Relaxed structures from a DFT study of these cases:
- W on Zn's site with added H near the interface of amorphous Al2O3 on amorphous InGaZn4O7
- W on Zn's site near the interface of amorphous Al2O3 on amorphous InGaZn4O7

They can include metastable forms and reference structures, such as a clean host or a free molecule. Learned potentials proposed many of the starting structures, and made any amorphous part.

A periodic cell (Al52Ga11HIn11O155WZn43, charge +3, net moment 2 μB), relaxed in r2SCAN:
274
Lattice="11 0 0 0 11 0 0 0 25.5228" pbc="T T T"
Al 3.58 1.327 0.028
Zn 10.29 7.871 0.009
Zn 0.537 1.369 0.12
Zn 3.601 4.33 0.051
Zn 2.412 6.816 0.14
O 8.391 7.708 0.126
O 5.559 3.94 0.163
Zn 5.053 8.629 0.346
Al 10.636 4.612 0.354
Ga 6.603 0.51 0.486
In 7.432 5.754 0.618
O 6.93 9.732 0.571
O 3.154 8.764 0.711
Zn 8.602 2.297 1.392
O 2.993 5.563 1.416
O 5.958 7.181 1.402
O 3.945 1.875 1.683
O 10.419 1.553 1.773
O 6.842 1.365 2.101
O 7.745 3.975 2.055
O 10.796 4.432 2.149
In 7.663 8.437 2.087
In 5.701 3.191 2.284
Zn 4.459 6.462 2.375
Zn 1.365 5.554 2.52
Zn 2.461 8.91 2.514
O 8.629 6.593 2.61
Zn 10.666 10.831 2.573
O 1.082 7.486 2.83
O 9.512 9.332 2.875
O 1.681 10.654 2.945
Ga 3.071 0.956 3.025
Zn 0.31 2.71 3.183
O 4.89 4.858 3.35
Zn 10.248 7.518 3.355
In 8.932 4.759 3.641
O 3.837 7.877 3.592
O 6.929 9.577 3.664
Zn 6.317 0.609 3.815
O 4.386 10.948 3.846
O 2.139 2.337 3.881
O 5.442 2.479 4.426
Zn 5.248 8.929 4.406
O 1.925 5.29 4.462
Ga 8.68 10.039 4.528
Zn 2.286 7.196 4.559
O 10.31 0.208 4.661
In 3.463 3.783 4.709
O 10.185 3.308 4.756
Zn 5.778 5.772 4.849
Zn 1.08 10.542 4.865
O 10.006 6.308 5.05
O 7.736 0.499 5.232
O 7.598 4.991 5.318
O 6.474 7.431 5.521
O 1.454 8.687 5.514
Zn 4.383 0.512 5.694
O 9.05 8.673 5.705
Zn 9.488 1.642 5.829
In 0.38 4.771 5.83
Ga 8.249 6.858 5.88
O 4.686 4.694 6.103
O 2.435 0.138 6.213
In 6.435 3.256 6.208
O 4.592 9.523 6.223
O 1.911 3.53 6.739
In 10.729 8.041 6.758
O 5.359 1.418 7.046
Zn 1.558 1.641 6.986
W 2.758 9.249 7.011
Zn 7.111 0.324 7.093
O 3.193 7.524 7.094
O 8.082 2.169 7.219
Zn 5.884 8.304 7.192
O 0.54 6.198 7.461
O 10.759 1.435 7.603
O 8.775 7.037 7.744
Zn 4.729 5.266 7.941
O 1.022 9.373 7.91
O 6.29 4.113 8.199
O 6.822 9.759 8.172
Zn 2.15 6.59 8.472
O 5.69 6.873 8.486
H 4.693 9.948 8.51
Zn 4.327 1.376 8.64
Zn 9.88 2.85 8.63
Ga 2.072 3.718 8.617
O 3.744 10.164 8.638
Zn 7.382 5.71 8.821
Zn 0.233 10.949 8.809
Zn 7.132 2.578 8.946
Zn 10.244 5.757 8.988
O 2.602 2.012 9.064
O 3.209 5.051 9.15
O 8.827 4.452 9.302
In 8.271 8.693 9.254
O 0.46 4.026 9.425
O 9.642 10.206 9.695
O 5.785 1.468 9.982
O 2.49 7.574 10.03
O 8.691 2.091 10.136
O 10.507 7.16 10.288
O 7.585 7.118 10.405
Zn 5.58 7.281 10.378
O 1.292 10.982 10.468
In 2.841 9.52 10.715
Ga 8.696 0.411 10.822
Zn 5.631 10.578 10.835
Ga 8.506 3.731 11.166
Zn 3.486 5.229 11.213
Ga 1.092 7.238 11.181
O 4.801 8.839 11.203
O 7.407 10.195 11.239
In 2.261 1.704 11.308
O 6.68 4 11.308
Ga 5.472 2.621 11.401
Zn 0.448 4.408 11.398
O 3.881 0.234 11.588
O 3.784 3.307 11.552
Zn 10.832 9.977 11.551
Zn 9.011 6.978 11.739
O 9.651 5.001 11.861
O 5.002 6.182 11.944
O 0.589 2.655 12.13
O 1.732 5.748 12.12
O 1.262 8.803 12.122
O 9.731 0.37 12.319
O 9.492 8.64 12.68
Zn 6.509 5.338 12.801
O 8.414 2.65 12.878
Zn 4.796 7.848 13
O 5.627 1.674 13.125
Zn 7.929 9.686 13.095
Ga 10.131 1.997 13.187
Al 4.168 0.53 13.318
O 2.883 1.633 13.537
O 8.023 6.279 13.61
Zn 9.706 5.354 13.835
Zn 0.039 8.552 13.807
Zn 4.205 3.267 13.898
O 3.075 7.542 13.9
Al 2.066 6.077 14.085
O 6.381 8.419 14.064
Ga 7.099 2.445 14.151
Zn 1.449 2.752 14.21
O 2.651 4.398 14.247
O 6.162 4.079 14.348
O 0.291 6.65 14.309
O 4.236 10.059 14.305
O 10.454 3.745 14.434
O 0.13 1.286 14.501
O 7.216 10.738 14.571
O 1.262 9.67 14.835
Al 7.603 7.403 14.947
Al 2.883 8.962 14.934
Al 5.812 9.814 15.247
Al 0.343 10.998 15.588
O 7.796 1.931 15.775
O 9.091 7.817 15.814
O 4.212 2.867 15.863
O 9.688 10.404 15.944
Al 8.134 0.219 15.989
Al 6.045 4.913 15.988
O 4.384 5.468 16.039
Al 2.989 4.257 16.149
O 1.946 6.029 16.054
Al 0.292 6.687 16.141
Al 10.701 3.743 16.156
O 6.739 6.515 16.153
O 1.421 3.212 16.286
O 5.301 0.141 16.542
O 3.239 8.475 16.565
O 10.185 5.418 16.668
O 6.49 8.974 16.676
O 7.453 4.239 16.938
Al 9.739 8.953 16.971
O 0.858 0.5 17.111
Al 4.735 1.738 17.068
O 0.365 8.215 17.07
O 9.788 2.863 17.304
Al 3.468 6.362 17.378
Al 7.903 2.557 17.536
Al 1.554 1.968 17.592
Al 8.636 5.375 17.611
O 7.719 0.12 17.732
Al 6.396 7.493 17.759
Al 1.985 8.66 17.808
O 3.072 4.604 17.94
O 3.228 1.52 17.98
Al 6.088 10.278 17.97
O 6.055 2.452 18.087
O 4.999 6.547 18.377
O 7.763 6.615 18.525
O 2.407 7.161 18.583
O 9.44 9.451 18.654
O 2.247 10.018 18.857
O 1.028 2.92 18.974
O 5.914 8.833 19.027
Al 8.914 0.18 19.245
O 8.681 1.954 19.164
Al 10.134 3.074 19.165
O 9.158 4.605 19.161
O 5.107 0.186 19.306
Al 3.334 0.341 19.279
Al 2.46 4.147 19.508
Al 5.684 3.106 19.677
O 6.407 4.699 20.029
O 1.087 5.295 20.044
Al 5.137 5.933 20.026
Al 9.967 8.525 20.05
O 3.899 3.081 20.133
O 0.694 8.415 20.131
O 10.647 0.281 20.244
Al 8.11 5.652 20.162
Al 1.978 6.955 20.293
Al 1.16 10.153 20.392
O 9.268 7.031 20.466
Al 4.992 8.649 20.532
O 7.733 10.773 20.549
O 3.526 5.569 20.616
O 2.417 0.436 20.791
Al 6.097 0.349 20.857
O 3.265 8.333 20.943
O 10.473 3.051 21.003
O 5.915 2.083 21.115
O 5.804 7.157 21.142
Al 0.507 4.409 21.425
O 5.249 9.991 21.629
Al 10.718 1.433 21.68
O 9.525 9.203 21.66
Al 4.29 2.61 21.84
O 8.318 5.575 22.03
O 2.107 3.815 22.067
O 1.771 6.643 22.114
Al 8.971 7.317 22.186
Al 8.352 10.467 22.224
O 0.919 10.092 22.342
O 9.212 1.096 22.53
Al 3.241 5.341 22.482
Al 2.323 0.33 22.572
Al 2.918 8.085 22.7
O 3.946 1.146 22.77
O 4.666 4.074 22.813
O 7.56 7.994 22.937
O 6.793 0.327 22.974
O 1.042 1.62 22.964
O 10.739 4.885 22.974
Al 5.918 7.227 23.025
O 4.152 6.844 23.139
Al 8.919 4.6 23.33
O 10.357 7.518 23.344
Al 10.562 9.372 23.313
O 7.535 3.383 23.384
Al 5.02 10.57 23.359
Al 7.873 1.659 23.531
O 3.209 9.849 23.47
Al 0.776 6.367 23.637
Al 1.619 3.279 23.768
O 8.901 9.936 23.907
Al 6.02 4.226 23.95
O 2.261 5.137 24.12
O 6.484 5.896 24.145
O 5.695 8.873 24.068
O 1.869 7.877 24.177
Al 7.589 8.902 24.516
O 2.988 2.729 24.758
Al 2.059 9.556 24.976
O 5.006 0.402 25.073
O 0.366 3.215 25.09
O 9.042 4.787 25.115
O 0.234 9.546 25.063
O 7.979 1.477 25.26
O 2.138 0.297 25.518
O 0.343 6.212 25.517

A periodic cell (Al52Ga11HIn11O155WZn43, charge +2, net moment 1 μB), relaxed in r2SCAN:
274
Lattice="11 0 0 0 11 0 0 0 25.5228" pbc="T T T"
Al 3.591 1.34 0.014
Zn 10.287 7.87 0.022
Zn 0.535 1.353 0.086
O 8.39 7.691 0.1
O 5.542 3.958 0.156
Zn 5.019 8.599 0.334
Al 10.639 4.575 0.36
Ga 6.606 0.496 0.48
Zn 2.087 7.014 0.517
In 7.449 5.736 0.623
O 6.941 9.724 0.555
O 3.166 8.848 0.802
Zn 8.603 2.293 1.395
O 2.954 5.56 1.413
O 5.954 7.167 1.384
O 10.419 1.532 1.747
O 3.966 1.825 1.684
O 6.839 1.352 2.092
O 7.768 3.962 2.08
In 7.654 8.419 2.061
In 5.712 3.189 2.236
O 10.827 4.41 2.155
Zn 4.441 6.431 2.313
O 1.046 7.474 2.368
O 8.637 6.58 2.546
Zn 10.666 10.798 2.51
Zn 1.391 5.525 2.648
Zn 2.446 8.849 2.665
O 9.51 9.318 2.812
O 1.668 10.635 2.921
Ga 3.066 0.91 3.004
Zn 0.31 2.669 3.158
Zn 10.31 7.497 3.207
O 4.898 4.841 3.308
In 8.997 4.798 3.64
O 3.853 7.808 3.628
O 6.904 9.547 3.637
Zn 6.301 0.611 3.809
O 2.143 2.303 3.851
O 4.373 10.928 3.896
O 5.466 2.491 4.392
Zn 5.242 8.92 4.423
O 2.048 5.255 4.487
Ga 8.654 10.01 4.479
O 10.266 0.159 4.651
O 10.189 3.259 4.743
In 3.523 3.689 4.677
Zn 5.734 5.783 4.792
O 10.323 6.226 4.846
Zn 1.02 10.498 4.826
Zn 2.662 7.027 4.934
O 7.73 0.478 5.178
O 7.62 5.162 5.261
O 1.463 8.617 5.285
O 9.016 8.484 5.471
O 6.234 7.478 5.593
Zn 4.34 0.509 5.73
Zn 9.503 1.616 5.83
In 0.466 4.641 5.802
Ga 7.999 6.947 5.912
O 4.689 4.69 6.072
O 2.361 0.068 6.188
In 6.431 3.261 6.19
O 4.394 9.503 6.269
In 10.752 7.783 6.404
O 1.979 3.429 6.744
O 2.995 7.426 6.93
O 5.368 1.436 6.995
W 2.615 9.242 7.011
Zn 7.148 0.365 7.072
Zn 1.613 1.551 7.151
O 8.076 2.186 7.156
Zn 5.763 8.46 7.332
O 0.536 6.075 7.438
O 10.768 1.375 7.643
O 0.732 9.287 7.617
O 8.763 6.953 7.654
Zn 4.775 5.33 7.894
O 7.2 9.649 7.866
O 6.387 4.241 8.108
Zn 2.147 6.547 8.47
O 5.617 6.958 8.512
Ga 2.214 3.652 8.615
O 3.048 9.706 8.633
Zn 4.543 1.172 8.741
Zn 10.065 2.791 8.772
Zn 7.418 5.751 8.834
Zn 0.173 10.8 8.797
Zn 7.298 2.743 8.917
O 2.746 1.92 9.008
Zn 10.283 5.698 8.95
H 5.027 10.554 8.97
O 3.278 5.04 9.118
In 8.466 8.591 9.125
O 8.877 4.414 9.311
O 0.594 3.967 9.459
O 9.589 10.201 9.788
O 5.976 1.745 9.972
O 2.413 7.463 10.078
O 8.81 2.104 10.196
O 10.419 7.177 10.207
O 7.583 7.151 10.351
Zn 5.573 7.3 10.411
Zn 5.542 10.483 10.517
O 1.236 10.952 10.47
In 2.78 9.452 10.808
Ga 8.584 0.425 10.86
Ga 8.539 3.746 11.207
Zn 3.454 5.285 11.2
Ga 0.975 7.199 11.177
In 2.281 1.676 11.259
O 6.736 4.114 11.348
O 4.726 8.796 11.272
O 7.225 10.339 11.323
Ga 5.498 2.745 11.39
Zn 0.478 4.362 11.434
O 3.878 0.231 11.532
O 3.769 3.347 11.531
Zn 10.769 10.009 11.578
Zn 8.951 6.984 11.74
O 9.693 5.037 11.862
O 4.986 6.178 11.975
O 0.589 2.598 12.123
O 1.155 8.764 12.12
O 1.683 5.751 12.153
O 9.634 0.35 12.373
O 9.409 8.635 12.694
O 8.431 2.699 12.917
Zn 6.498 5.371 12.854
Zn 4.773 7.843 13.035
O 5.616 1.747 13.119
Zn 7.832 9.7 13.073
Al 4.205 0.538 13.248
Ga 10.122 1.968 13.183
O 2.894 1.623 13.504
O 8.03 6.293 13.632
Zn 9.715 5.369 13.843
Zn 10.955 8.553 13.828
Zn 4.197 3.253 13.894
O 3.039 7.562 13.911
Al 2.05 6.086 14.094
O 6.356 8.413 14.092
Ga 7.091 2.459 14.161
Zn 1.46 2.743 14.19
O 2.653 4.406 14.258
O 0.284 6.668 14.345
O 4.223 10.086 14.282
O 10.496 3.776 14.433
O 6.169 4.095 14.381
O 0.117 1.311 14.523
O 7.173 10.742 14.595
O 1.216 9.685 14.806
Al 2.85 9.008 14.913
Al 7.599 7.421 14.964
Al 5.772 9.816 15.265
Al 0.328 0.009 15.592
O 7.792 1.93 15.785
O 9.085 7.838 15.829
O 4.202 2.858 15.866
Al 8.108 0.213 15.997
Al 6.053 4.918 16.009
O 9.675 10.419 15.96
O 4.388 5.458 16.069
O 1.958 6.03 16.08
Al 10.714 3.751 16.156
Al 2.989 4.246 16.152
O 6.747 6.518 16.17
Al 0.308 6.691 16.169
O 1.427 3.206 16.293
O 3.226 8.569 16.545
O 5.281 0.136 16.564
O 10.194 5.426 16.689
O 6.469 8.971 16.689
O 7.46 4.244 16.956
Al 9.746 8.966 16.982
O 0.867 0.494 17.114
Al 4.729 1.737 17.075
O 0.371 8.226 17.083
O 9.794 2.873 17.303
Al 3.469 6.315 17.42
Al 7.908 2.562 17.536
Al 1.556 1.966 17.6
Al 8.644 5.379 17.626
O 7.708 0.105 17.744
Al 6.394 7.492 17.773
Al 2.002 8.682 17.805
O 3.228 1.52 17.996
O 3.064 4.583 17.959
Al 6.075 10.272 17.983
O 6.057 2.45 18.089
O 5.007 6.528 18.39
O 7.765 6.617 18.541
O 2.43 7.182 18.587
O 9.445 9.45 18.665
O 2.253 10.022 18.879
O 1.027 2.916 18.984
O 5.901 8.826 19.04
Al 8.913 0.174 19.248
O 8.685 1.948 19.156
Al 10.137 3.072 19.166
O 9.163 4.604 19.172
O 5.11 0.186 19.323
Al 3.338 0.346 19.298
Al 2.465 4.139 19.544
Al 5.697 3.091 19.687
O 6.419 4.685 20.04
Al 5.149 5.917 20.04
O 3.914 3.066 20.136
O 1.09 5.31 20.05
O 0.703 8.414 20.14
Al 9.978 8.522 20.058
Al 8.118 5.652 20.176
O 10.653 0.279 20.25
Al 1.986 6.97 20.307
Al 1.168 10.151 20.41
O 9.283 7.026 20.474
Al 4.989 8.635 20.548
O 3.531 5.558 20.614
O 7.741 10.765 20.556
O 2.422 0.438 20.81
Al 6.106 0.337 20.873
O 10.466 3.048 21.001
O 3.271 8.322 20.973
O 5.926 2.071 21.126
O 5.82 7.146 21.141
Al 0.498 4.411 21.422
O 5.255 9.979 21.638
Al 10.723 1.434 21.682
O 9.541 9.201 21.665
Al 4.294 2.594 21.845
O 2.109 3.79 22.018
O 8.327 5.572 22.038
O 1.785 6.653 22.132
Al 8.996 7.309 22.199
Al 8.367 10.457 22.23
O 0.929 10.086 22.351
O 9.217 1.091 22.532
Al 3.242 5.325 22.478
Al 2.326 0.319 22.592
O 3.952 1.131 22.777
O 4.671 4.062 22.806
Al 2.936 8.051 22.752
O 7.572 7.996 22.925
O 6.803 0.31 22.975
O 1.045 1.615 22.963
O 10.738 4.875 22.969
Al 5.936 7.208 23.023
O 4.178 6.807 23.128
Al 8.924 4.587 23.335
O 10.391 7.515 23.344
Al 10.581 9.36 23.323
O 7.531 3.373 23.372
Al 5.023 10.553 23.366
Al 7.874 1.652 23.53
O 3.219 9.826 23.484
Al 0.823 6.347 23.674
Al 1.63 3.278 23.754
Al 6.02 4.22 23.949
O 8.916 9.927 23.912
O 2.238 5.087 24.074
O 6.514 5.881 24.136
O 5.697 8.851 24.068
O 1.923 7.833 24.265
Al 7.593 8.895 24.51
O 3.007 2.747 24.755
Al 2.087 9.552 25.006
O 5.014 0.401 25.062
O 0.369 3.195 25.077
O 9.036 4.73 25.126
O 0.254 9.537 25.069
O 7.978 1.475 25.258
O 2.146 0.314 25.47
Zn 3.553 4.426 25.511
O 0.288 6.17 25.475

A periodic cell (Al52Ga11HIn11O155WZn43, charge +2, net moment 1 μB), relaxed in r2SCAN:
274
Lattice="11 0 0 0 11 0 0 0 25.5228" pbc="T T T"
O 2.182 0.295 0.036
Al 3.616 1.333 0.037
Zn 3.581 4.332 0.061
Zn 0.544 1.311 0.16
O 5.518 3.868 0.171
Zn 2.415 6.817 0.155
O 8.561 7.755 0.201
Al 10.669 4.569 0.335
Zn 10.542 7.888 0.429
Zn 5.095 8.646 0.371
Ga 6.649 0.513 0.495
O 7.003 9.741 0.601
In 7.552 5.829 0.651
O 3.205 8.777 0.748
Zn 8.616 2.343 1.406
O 2.992 5.574 1.444
O 5.999 7.206 1.445
O 3.947 1.878 1.701
O 10.416 1.564 1.811
O 6.851 1.387 2.116
O 7.728 4.003 2.072
O 10.806 4.451 2.135
O 0.785 7.61 2.136
In 7.72 8.46 2.135
In 5.683 3.202 2.277
Zn 4.465 6.485 2.37
Zn 1.293 5.717 2.479
Zn 2.31 8.849 2.505
O 8.675 6.626 2.633
Zn 10.662 10.901 2.732
Ga 3.044 0.937 3.005
O 9.485 9.394 2.997
O 1.668 10.653 2.996
Zn 0.319 2.778 3.16
O 4.892 4.879 3.371
Zn 10.394 7.662 3.52
O 3.736 7.878 3.603
In 8.891 4.819 3.658
O 6.908 9.541 3.726
Zn 6.349 0.553 3.782
O 4.402 10.934 3.805
O 2.137 2.365 3.854
Zn 5.174 8.962 4.343
O 1.849 5.415 4.398
O 5.349 2.459 4.469
Ga 8.682 10.03 4.643
O 10.144 3.346 4.734
In 3.393 3.865 4.656
O 10.336 0.193 4.785
Zn 5.722 5.816 4.905
Zn 2.43 7.234 4.882
O 0.863 8.459 4.862
Zn 1.118 10.415 4.971
O 9.902 6.347 5.095
O 7.703 0.495 5.266
O 7.527 5.016 5.338
Zn 4.362 0.777 5.554
O 6.374 7.476 5.649
Zn 9.497 1.658 5.847
In 0.32 4.818 5.784
O 8.945 8.733 5.94
Ga 8.166 6.891 5.963
O 4.603 4.715 6.109
O 2.515 0.193 6.184
In 6.412 3.259 6.208
O 4.516 9.613 6.187
In 10.801 8.023 6.621
O 1.843 3.591 6.665
O 2.856 7.63 6.767
O 5.381 1.403 7.04
Zn 1.56 1.666 6.95
Zn 7.083 0.298 7.122
O 8.081 2.181 7.233
W 3.065 9.433 7.317
Zn 5.798 8.315 7.356
O 0.489 6.198 7.463
O 10.758 1.464 7.572
O 1.123 9.461 7.597
O 8.673 6.925 7.804
Zn 4.671 5.19 7.972
O 6.215 4.041 8.206
Zn 2.198 6.678 8.342
H 4.152 8.524 8.288
O 6.781 9.774 8.344
Ga 1.975 3.826 8.534
O 5.661 6.766 8.536
Zn 4.282 1.382 8.591
Zn 9.791 2.824 8.599
Zn 0.205 10.899 8.683
O 3.467 10.504 8.769
O 2.559 2.124 8.921
Zn 7.322 5.651 8.852
Zn 7.058 2.517 8.96
Zn 10.184 5.739 8.972
O 3.12 5.122 9.149
In 8.378 8.584 9.231
O 8.768 4.426 9.32
O 0.39 4.014 9.416
O 9.625 10.191 9.627
O 2.355 7.783 9.855
O 5.709 1.373 9.96
O 8.63 2.058 10.119
Zn 5.799 10.346 10.222
O 10.44 7.177 10.256
Zn 5.555 7.282 10.397
O 1.192 10.988 10.358
O 7.55 7.124 10.45
Ga 8.691 0.383 10.819
In 2.833 9.618 10.791
In 2.18 1.732 11.04
Ga 1.075 7.278 11.078
O 4.803 8.917 11.14
Ga 8.464 3.699 11.162
O 6.623 3.912 11.317
Zn 3.488 5.131 11.264
O 7.387 10.221 11.265
Ga 5.43 2.487 11.431
Zn 0.44 4.422 11.383
O 3.74 3.211 11.493
Zn 10.817 9.987 11.506
O 3.592 0.337 11.771
O 9.637 4.976 11.835
Zn 8.99 6.975 11.771
O 4.968 6.189 11.941
O 1.73 5.791 12.038
O 1.243 8.808 12.086
O 9.809 0.443 12.247
O 0.736 2.693 12.172
O 9.483 8.676 12.648
Zn 6.489 5.321 12.774
O 8.471 2.667 12.884
Zn 4.786 7.876 12.993
O 5.702 1.599 13.111
Zn 7.838 9.608 13.066
Ga 10.207 2.029 13.181
Al 4.179 0.539 13.409
O 8.027 6.255 13.594
Zn 9.694 5.304 13.809
Zn 0.045 8.582 13.761
O 3.053 7.548 13.865
Al 2.041 6.089 14.046
Ga 7.139 2.435 14.13
Zn 4.332 3.284 14.09
O 6.385 8.353 14.078
O 3.223 1.682 14.22
Zn 1.598 2.705 14.171
O 2.74 4.438 14.217
O 0.247 6.665 14.229
O 6.197 4.082 14.317
O 4.268 9.985 14.307
O 0.253 1.254 14.423
O 10.516 3.723 14.398
O 7.245 10.665 14.594
O 1.283 9.642 14.842
Al 2.897 8.928 14.95
Al 7.592 7.326 14.974
Al 5.824 9.783 15.256
Al 0.396 0.006 15.57
O 7.829 1.905 15.762
O 9.083 7.827 15.816
O 9.739 10.419 15.942
Al 8.163 0.197 15.98
O 4.356 5.691 16.003
O 1.847 6.019 15.982
O 4.603 3.241 16.142
Al 10.765 3.766 16.122
Al 5.914 4.79 16.06
Al 0.207 6.712 16.067
Al 2.975 4.441 16.154
O 6.817 6.389 16.212
O 1.507 3.258 16.254
O 5.346 0.166 16.538
O 10.125 5.415 16.587
O 3.221 8.423 16.591
O 6.418 8.912 16.687
O 7.414 4.164 16.971
Al 9.748 8.966 16.97
O 0.912 0.54 17.08
Al 4.851 1.785 17.109
O 0.355 8.201 17.06
O 9.858 2.861 17.255
Al 3.532 6.493 17.413
Al 1.627 2.002 17.542
Al 7.968 2.536 17.54
Al 8.573 5.363 17.551
O 7.755 0.04 17.72
Al 6.436 7.464 17.793
Al 1.947 8.659 17.829
O 3.297 1.539 17.935
O 3.082 4.725 17.933
Al 6.102 10.254 17.975
O 6.174 2.346 18.201
O 5.043 6.552 18.432
O 7.802 6.607 18.555
O 2.432 7.197 18.62
O 9.483 9.433 18.665
O 2.234 10.04 18.839
O 1.101 2.943 18.932
O 8.786 1.912 19.114
Al 10.205 3.073 19.117
O 9.182 4.578 19.101
O 5.984 8.824 19.066
Al 8.954 0.148 19.248
O 5.103 0.143 19.313
Al 3.34 0.349 19.252
Al 2.515 4.186 19.49
Al 5.749 3.101 19.721
O 3.946 3.102 20.113
O 6.461 4.695 20.053
O 1.135 5.296 20.062
Al 5.195 5.931 20.082
O 0.731 8.411 20.141
Al 10.002 8.505 20.065
Al 8.186 5.625 20.154
O 10.681 0.255 20.265
Al 2.017 6.96 20.326
Al 1.189 10.144 20.417
O 9.339 6.993 20.473
O 3.572 5.577 20.64
Al 5.041 8.646 20.563
O 7.761 10.802 20.558
O 2.454 0.426 20.791
Al 6.112 0.344 20.852
O 10.535 3.035 20.956
O 3.307 8.339 20.968
O 5.92 2.068 21.148
O 5.851 7.162 21.194
Al 0.564 4.379 21.425
Al 10.745 1.43 21.674
O 9.521 9.188 21.652
O 5.3 9.988 21.657
Al 4.28 2.623 21.85
O 8.357 5.552 22.029
O 2.17 3.781 22.068
O 1.822 6.633 22.138
Al 9.017 7.3 22.193
Al 8.403 10.485 22.233
O 0.96 10.058 22.361
O 9.237 1.127 22.529
Al 3.283 5.339 22.51
Al 2.357 0.314 22.578
Al 2.958 8.083 22.73
O 3.969 1.146 22.781
O 4.709 4.082 22.82
O 1.07 1.603 22.948
O 6.838 0.322 23.009
O 10.779 4.827 22.97
O 7.628 7.934 23.023
Al 5.966 7.227 23.087
O 4.196 6.846 23.174
Al 8.947 4.581 23.337
O 10.412 7.497 23.297
O 7.547 3.381 23.399
Al 10.612 9.315 23.376
Al 5.075 10.568 23.384
O 3.259 9.848 23.495
Al 7.901 1.663 23.55
Al 0.783 6.36 23.643
Al 1.637 3.253 23.771
O 8.962 9.951 23.906
Al 6.037 4.215 23.999
O 2.303 5.112 24.119
O 5.762 8.877 24.102
O 6.511 5.884 24.224
O 1.905 7.879 24.198
Al 7.706 8.889 24.565
O 3.005 2.715 24.758
Al 2.113 9.556 25.007
O 5.047 0.405 25.095
O 0.385 3.153 25.098
O 9.061 4.737 25.126
O 0.29 9.551 25.098
O 8.022 1.489 25.282
O 0.363 6.133 25.44
